We ran LDA on polar orthorhombic (Pca21) HfO2 with Sr on 6.25% of the cation sites and Nb on 12.5% of the cation sites (stress-free, one quasi-random Hf26Nb4Sr2O64 cell, uniform polarization reversal with the polar and spacer layers swapping roles) (remark: not checked against measurements) and found that its E_reversed − E_initial (dopants fixed in place) is 5.1 meV per formula unit and its P_s = ΔP/2 along the c axis is 54.1 μC/cm². When the oxygen interstitial (O_i) in AlN (total magnetic moment 0 μB for q = 0 and 1 μB for q = -1) is calculated with HISS (remark: one charge is never the lowest (negative U); this method missed its lab check), the (0/-) CTL above the VBM is 4.53 eV and the (0/-) CTL below the CBM is 2.09 eV. We ran r2SCAN + Kubo-Greenwood on PBEsol geometries on Co randomly substituted for Si in CoSi2 (Fm-3m, No. 225) (defects on 2.9 out of 100 sites in the crystal or 4% of silicon positions, ferromagnetic start, no atomic motion, orientational average, majority and minority spins conducting in parallel) (remark: spin mixing could raise it; this functional tends to overestimate metals' moments) and found that its residual resistivity ρ_0 is 57.9 μΩ·cm and its ρ_res/c (c = defect concentration) is 20 μΩ cm per % of sites. We ran CCSD(T)//ωB97X-D3(BJ) on the formation of CH3N(CH3)SiH2GeH3 from SiH3N(CH3)2 and GeH2 via gas-phase insertion and found that its H(products) − H(reactants) at 298 K is -176.9 kJ mol⁻¹. When the formation of CH3O* and H* from CH3OH* on the Rh(211) slab with EtCp preadsorbed at a surface density of 1.7 nm⁻² (cell cross-section 1.78 nm^2) is calculated with rev-vdW-DF2, the d_TS(O-H), breaking bond is 1.37 Å, the modulus of the imaginary harmonic frequency of the transition structure on a rigid slab is 1224 cm⁻¹, the net charge on the adsorbate at the saddle point (Bader partitioning) is -0.27 e and the ZPE correction to the forward barrier is -0.22 eV. We ran LAK + Landauer transport on Ti substituting for Si at the (101) twin boundary in MnP-type NiSi (1.98 solute atoms per nm²) (remark: the same calculation in r2SCAN missed its lab check on pure metals' clean boundaries; a lower structure may exist; may not be converged) and found that its excess specific resistance relative to the clean boundary is 0.45 fΩ m², its AR is 2.20 fΩ m², its ⟨R⟩, average electron reflection probability is 57.7 % and its areal Landauer conductance is 0.2620 ×10¹⁵ S/m². We ran r2SCAN on HSE06 geometries on a gold substitutional paired with the iron interstitial (Au_Si–Fe_i) in Si (charge 0, spin 3/2, about Cs symmetry, nucleus: Si with 4 Si at 2.34 to 2.35 Å, 4.74 Å from the atom with the most spin, mean of 2 alike) (remark: the isotropic part lacks core polarization) and found that its Si-29 contact hyperfine constant is -7.60 MHz and its anisotropic ²⁹Si hyperfine constant b (A∥ = a + 2b) is -1.34 MHz. When the etch step ClF3(g) → ClF2 (on 3 Sr) + F (on 2 Sr) (ClF3 breaking its Cl-F bond) on (001)-oriented tetragonal SrTiO3 with a clean SrO-terminated surface (1.21 nm^2 surface supercell) is calculated with rev-vdW-DF2//r2SCAN+rVV10 (remark: not checked against measurements), the energy change from the separated reactants to the product is -3.68 eV. When Si on Zr's site next to Si on Zr's site in monoclinic ZrO2 (P21/c) (charge +1, spin 1/2, about C1 symmetry, nucleus: Si with 6 O at 1.77 to 1.90 Å, part of the defect, 5.01 Å from the atom with the most spin) is calculated with PBEsol on HSE06 geometries, the local spin population from Voronoi analysis is 0.000 electrons. We ran DD-RSH-CAM on beryllium incorporated on the magnesium sublattice (Be_Mg) in rutile MgF2 (P4_2/mnm, No. 136) and found that its 0–0 transition energy for electron capture starting from charge state +1 is 10.29 eV, its lattice reorganization energy λ (e⁻ capture, initial q = +1) is 2.40 eV, its mean phonon energy of the q → q − 1 electron-capture transition with q = +1 is 56 meV, its HR factor S, lower limit (e⁻ capture, charge state +1) is 42.5, its classical barrier for nonradiative electron capture in the +1 charge state is 6.48 eV and its E_em (radiative e⁻ capture, initial charge +1) is 7.89 eV. We ran HSE06 on zinc incorporated on the silicon sublattice (Zn_Si) in zinc blende Si0.5Ge0.5 (an ordered alloy, charge 0, spin 1, about C3v symmetry, nucleus: Si with 4 Ge at 2.40 to 2.41 Å, 2.4 Å from the atom with the most spin, mean of 6 alike) (remark: probably depends on the cell's size; the isotropic part lacks core polarization) and found that its ²⁹Si A-tensor principal component of least magnitude is 1.17 MHz, its middle principal silicon-29 HFC value by magnitude is 1.88 MHz and its largest-magnitude principal component of A(²⁹Si) is -4.98 MHz. We ran r²SCAN on N_i at the mixed-type threading dislocation (b = a+c) in GaN (P6_3mc, No. 186) (b = (1/3)⟨11-23⟩, u = [0001], gliding on (1-100), lowest-energy core of those found, linear defect density 1/(10.4 Å)) (remark: not checked against measurements; the charge correction is unsure) and found that its (+3/0) transition level above the bulk valence band maximum for the defect at the dislocation core is 1.02 eV and its (0/-1) transition level above the bulk valence band maximum for the defect at the dislocation core is 1.42 eV. We ran LC-ωPBE-D3(BJ)/SMD//B3LYP-D4 on the aqueous cleavage of the Si-N bond of Si(NH2)2(OH)-N(SiH3)2 (a cluster model of silicon nitride) by F⁻ with NH4⁺ (3 further explicit waters, etchant at 1 mol/L, its parts already together, an alternative to the lowest path found, associative path) (remark: this method missed its lab check; ωB97M-V's Si-N barriers are far below those from measured etch rates) and found that its free energy of activation ΔG_act (25 °C, max. rise from reactants or any prior minimum) is 84.1 kJ mol⁻¹. We ran r2SCAN molecular dynamics on one impact of a neutral 50 eV Ne atom on fluorinated monoclinic HfO2(-111), with 18.3 F per nm² (incident along the normal, aimed at a point 0.1 Å from the highest Hf atom, on a line that passes 0.54 Å from F 1.8 Å above the top and 0.10 Å from Hf at the top, slab at 0 K, depths below the host's highest atom, negative above it) (remark: one trajectory, not a mean) and found that its potential energy change at 0.6 fs is 0.01 eV, its potential energy change at 3.6 fs is 0.23 eV, its potential energy change at 6.6 fs is 3.77 eV, its potential energy change at 10 fs is 19.84 eV, its potential energy change at 15.1 fs is 5.19 eV and its potential energy change at 20.7 fs is 12.50 eV. We ran RPBE on r2SCAN geometries on molybdenum vacancy diffusion in Mo3Si (Pm-3n, No. 223) (diffusion of a constituent element) (remark: not checked against measurements; an upper bound; activation energies built on it missed their lab check) and found that its activation energy for migration in three dimensions is 2.98 eV. We ran ωB97M-V/C-PCM//B3LYP-D4 on the aqueous cleavage of the Si-O bond of Si(OSi(OH)3)F2-OSi(OH)3 (a cluster model of SiO2) by H3PO4 (associative attack at 1 molar etchant, with 3 more water molecules included explicitly) (remark: this method missed its lab check) and found that its ΔG_RC relative to isolated reactants (T = 25 °C) is 7.6 kJ mol⁻¹ and its free energy of the adduct intermediate relative to the isolated reactants at 25 °C is 9.2 kJ mol⁻¹. When a heterostructure of monolayer ZrS2 on polar monolayer CuBiP2S6 (√3×√3 ZrS2 on the Cu side of the 1×1 polar layer, rotated 30°, polar layer strained to match and polarized toward the interface) is calculated with rev-vdW-DF2 (remark: not checked against measurements), the energy of the ZrS2 valence-band top with respect to the polar layer's valence-band top is -0.459 eV, the valence band maximum of ZrS2 relative to the vacuum level below the polar layer is -6.869 eV and the conduction band minimum of ZrS2 relative to the vacuum level below the polar layer is -5.752 eV. When polar orthorhombic ZrO2 (space group Pca2_1) with 6.25% of the cations replaced by La and 6.25% by Nb (coherent with the (001) plane of the polar phase at +2% biaxial strain, in its own most stable orientation, one SQS supercell (Zr28La2Nb2O64)) is calculated with LDA (remark: not checked against measurements), the energy above the polar Pca2_1 film is -8.7 meV per formula unit. When GaN (space group P63mc) doped with 1.2×10²¹ cm⁻³ Mn (2.78% of the Ga sublattice) (neutral dopants in a periodic supercell, lattice constants fixed at the undoped r2SCAN values, 3m site symmetry, without SOC) is calculated with r²SCAN (remark: not checked against measurements), the impurity potential seen by electrons 1.21 eV from E_C at a crystal momentum transfer of 0.61 Å⁻¹ (rms matrix element × V_cell) is 37 eV Å³. We ran r²SCAN on an O atom (bonded to 3 Ga at 1.85 to 1.90 Å) (the 3rd highest in coupling of 3 such) in amorphous In-Ga-O with In:Ga = 1:5 (non-defective cell, melt-quench realization 7) (remark: such values missed their lab check; a learned potential made the glass) and found that its nuclear quadrupole coupling constant C_Q of ¹⁷O is 5.31 MHz and its electric-field-gradient (EFG) asymmetry η is 0.29. When the reaction N2H4* → 2 NH2* on Ir(211) precovered with 1.6 hfac per nm² (1.82 nm² cell, hfac: hexafluoroacetylacetonate) is calculated with rev-vdW-DF2, the breaking N–N bond length in the transition state is 1.87 Å, the modulus of the imaginary harmonic frequency of the transition structure on a rigid slab is 369 cm⁻¹, the net charge on the adsorbate at the saddle point (Bader partitioning) is 0.11 e and the ZPE correction to the forward barrier is -0.12 eV. We ran DD-PBE0 on HSE06 geometries on cadmium incorporated on the gallium sublattice paired with cadmium incorporated on the gallium sublattice (Cd_Ga–Cd_Ga) in GaP (charge -1, spin 1/2, about C2v symmetry, nucleus: Cd with 4 P at 2.48 to 2.52 Å, part of the defect, 2.52 Å from the atom with the most spin, mean of 2 alike) (remark: the isotropic part lacks core polarization) and found that its A_iso(¹¹¹Cd) is 97.3 MHz and its b(¹¹¹Cd) [A∥ = a + 2b] is -23.7 MHz. When the gas-phase silylation NbBr5 + Si2Cl6 → Nb(SiCl3)Br4 + SiBrCl3 is calculated with ωB97X-D3(BJ) (remark: an atom bridges the metal and another atom in the product), the change in entropy from reactants to products at 298 K and 1 bar is 5.5 J/(mol K) and the reaction zero-point energy change ΔE_ZPE is 0.6 kJ mol⁻¹. We ran HSE06 on a Si vacancy with added 2 H near the interface of HfO2 on Si(001) (3.1 Å deep in Si, interface 1, top HfO2/Si(001) interface) (remark: one site in one model) and found that its M_tot (spin) for charge state 0 is 0.00 μ_B. When Sn substituting for Cu at the coincidence interface of Al-terminated θ-CuAl2(001) with two sheets of graphene (one solute atom per 1.08 nm², matched at 3:20 surface cells, rotated by 15°, graphene strained by 3.5% and -0.4%) is calculated with r2SCAN+rVV10 (remark: not checked against measurements; an idealized interface, with no sites tried inside the graphene), the free-surface segregation energy from a substitutional site in bulk CuAl2 (negative if bound), solute on the CuAl2 fracture surface is -1.50 eV. When a Ga atom (bonded to 4 O; 3.84 Å from the defect) at an O vacancy with one H 3.4 Å away (charge +1; as H on metal; the missing O was bonded to 1 In and 3 Ga; the metals nearest to the vacant site are Ga at 1.8 Å, Ga at 2.0 Å, Ga at 2.2 Å, In at 2.7 Å and Ga at 3.3 Å) in amorphous In-Ga-O with In:Ga = 1:2 is calculated with r²SCAN (remark: such values missed their lab check; a learned potential made the glass), the ⁷¹Ga quadrupolar coupling constant C_Q is 20.2 MHz and the electric-field-gradient (EFG) asymmetry η is 0.59. We ran HSE06 on silver incorporated on the gallium sublattice (Ag_Ga) in β-Ga2O3 (charge 0, spin 1, on the Ga site with 6 O at a mean 2.00 Å, about Cs symmetry, nucleus: O with 2 Ga at 1.81 to 1.82 Å and 1 Ag at 2.08 Å, 2.08 Å from the atom with the most spin) and found that its PAW-sphere p spin population of the atom is 0.117 electrons. When cleavage through a sheet of Ru on Mo sites in the (001) plane of MoSi2 (I4/mmm) (C11b structure, 2.44 Ru per nm² or 1 per 4 primitive cells of the plane, neutral cell, cut between atomic planes 1.33 Å apart, with Si outermost on both sides) is calculated with r²SCAN, the rigid decohesion energy at an opening of 0.25 Å is 0.395 J m⁻², the rigid decohesion energy at an opening of 0.45 Å is 1.021 J m⁻², the rigid decohesion energy at an opening of 0.56 Å is 1.402 J m⁻², the rigid decohesion energy at an opening of 0.65 Å is 1.714 J m⁻², the rigid decohesion energy at an opening of 0.9 Å is 2.527 J m⁻² and the rigid decohesion energy at an opening of 1.4 Å is 3.695 J m⁻². When fluorine incorporated on the oxygen sublattice paired with an oxygen-site vacancy (F_O–V_O) in sapphire (Al2O3) (total spin moment of 0 μB in the +1 charge state and 1 μB in the 0 charge state, with a metastable structure in the +1 charge state) is calculated with HSE06, the (+/0) CTL above the VBM is 6.67 eV and the (+/0) CTL below the CBM is 1.45 eV. When an In atom (with a share of the trapped electrons; neighbours O at 2.15, 2.17, 2.23, 2.32 and 2.33 Å; nearest metal Ga at 3.03 Å; 1.99 Å from the defect) at an O vacancy with one H 2.2 Å away (charge -1; as H on metal; the missing O was bonded to 4 In; the metals nearest to the vacant site are In at 1.8 Å, In at 2.0 Å, In at 2.4 Å, In at 2.6 Å and In at 3.7 Å) in amorphous 3:1:1 indium-gallium-zinc oxide is calculated with r2SCAN ΔSCF (remark: not checked against measurements; a learned potential made the glass; it may ionize in a larger cell; metals trap two of the electrons, and in HSE06 such forms are almost never as stable as charge +1; without the cell's charged background, about 0.2 eV higher per unit of positive charge), the core-electron binding energy shift ΔCEBE of In 3d from the In mean in the defect-free film is -0.24 eV. When titanium incorporated on the aluminum sublattice (Ti_Al) in Mo3Al (Pm-3n, No. 223) is calculated with r²SCAN, the net Bader charge of titanium is 1.21 e, the local magnetic moment on Ti is 0 μ_B, the V_rel is 2.9 Å3 and the closest Ti-Mo contact is 2.78 Å. We ran r2SCAN+rVV10 on the ligand transfer F* + Al(C2H5)3 → C2H5* + AlF(C2H5)2, which hands C2H5 to a top Al atom (originally bonded to 5 F) on alpha-AlF3 (01-12), 5-fold coordinated site (1.92 nm^2 surface supercell) (remark: this method missed its lab check on barriers; a higher saddle may lie on the way; a lower path may exist) and found that its activation energy E_a, referenced to the adsorbed state is 0.86 eV, its energy of the TS referenced to the separated reactants is -1.46 eV and its reverse barrier from an intermediate is 0.13 eV.